Computed values

arsenopyrite-type RuSbS (+1.5% uniaxial deformation along [010]) was studied in WC, where its m_e* equals 0.67 m_0.

Within LAK, Mg₂Zn₃O₅ [R3m, No. 160] is found to have a m_e* of 0.27 m_0.

Within GFN1-xTB (tight binding), AlB₃N₄ [Imm2, No. 44] (external pressure of 3 GPa) is found to have a m_e* of 0.74 m_0.

Within revPBE, YNbO₄ [P4̄m2, No. 115] (remark: doubtful) is found to have a m_e* of 0.65 m_0.